Simulation summary

Crystal, Method, Shortest distance to an Os atom at the transition state of the lowest-barrier hop [Å], "Perpendicular height at the transition state for the most favourable hop, referenced to the clean surface's highest atom [Å]", Bader charge at the saddle point of the lowest-barrier hop [e], Adatom spin moment magnitude (Hirshfeld) at the lowest-barrier hopping saddle point [Bohr magnetons]
a single Mn adatom on Os(0001), r²SCAN+rVV10, 2.51, 2.07, 0.69, 4.45